PBE+D3(BJ) run on trigonal titanium disulfide (TiS₂) (space group P-3m1, No. 164) finished: mean density of states in a window of roughly ±0.2 eV centred on EF = 0.179 states/eV per atom, Fermi velocity averaged over the Fermi surface = 3.333 10⁵ m/s